Calculations on Sr2Cu3ZnSn4 [P-4m2, tetragonal] with DFT (r2SCAN) yield an interband imaginary permittivity ε″ at 3 eV of 13 and an interband imaginary permittivity ε″ at 5 eV of 5.6. With r2SCAN+rVV10, we obtain for WMo2Te2Se2S2 [P3m1, trigonal] an interband imaginary permittivity ε″ at 0.5 eV of 0.02, an interband imaginary permittivity ε″ at 0.75 eV of 0.01, an interband imaginary permittivity ε″ at 1 eV of 0.08, an interband imaginary permittivity ε″ at 1.25 eV of 3.6, an interband imaginary permittivity ε″ at 1.5 eV of 6.2 and an interband imaginary permittivity ε″ at 2 eV of 8.6. Calculations on VAs [P-6m2, hexagonal] with DFT (r2SCAN) yield an interband imaginary permittivity ε″ at 0.5 eV of 41, an interband imaginary permittivity ε″ at 0.75 eV of 47, an interband imaginary permittivity ε″ at 1 eV of 46, an interband imaginary permittivity ε″ at 1.25 eV of 32, an interband imaginary permittivity ε″ at 1.5 eV of 25 and an interband imaginary permittivity ε″ at 2 eV of 20. Calculations on Y6AlTe3Se2 [C2/m, monoclinic] with r2SCAN+rVV10 yield an interband imaginary permittivity ε″ at 3 eV of 4.8 and an interband imaginary permittivity ε″ at 5 eV of 7.8. Calculations on SrNbTeO6 [P-31c, trigonal] with DFT (r2SCAN) yield an interband imaginary permittivity ε″ at 3 eV of 0.03 and an interband imaginary permittivity ε″ at 5 eV of 2.6. Calculations on Ti2Ni4Zn3 [C2/m, monoclinic] with DFT (r2SCAN) yield an interband imaginary permittivity ε″ at 0.5 eV of 54, an interband imaginary permittivity ε″ at 0.75 eV of 43, an interband imaginary permittivity ε″ at 1 eV of 42, an interband imaginary permittivity ε″ at 1.25 eV of 33, an interband imaginary permittivity ε″ at 1.5 eV of 29 and an interband imaginary permittivity ε″ at 2 eV of 25. Calculations on Zr6Os7Ga16 [Fm-3m, cubic] with DFT (r2SCAN) yield an interband imaginary permittivity ε″ at 0.5 eV of 106, an interband imaginary permittivity ε″ at 0.75 eV of 81, an interband imaginary permittivity ε″ at 1 eV of 41, an interband imaginary permittivity ε″ at 1.25 eV of 31, an interband imaginary permittivity ε″ at 1.5 eV of 28 and an interband imaginary permittivity ε″ at 2 eV of 19. Calculations on ScNbCu [P4/nmm, tetragonal] with DFT (r2SCAN) yield an interband imaginary permittivity ε″ at 3 eV of 18 and an interband imaginary permittivity ε″ at 5 eV of 10.